Simulation summary

[r2SCAN+rVV10] tetragonal Li₂CuI₄ (lithium copper iodide) (P4̄2m): absolute local spin moment on Cu including SOC = 0.36 μ_B
[r²SCAN] tetragonal Pd₉PtAl₂ intermetallic (P4/mmm): R(450 nm) = 58 %, R(550 nm) = 62 %, R(633 nm) = 68 %, R(650 nm) = 69 %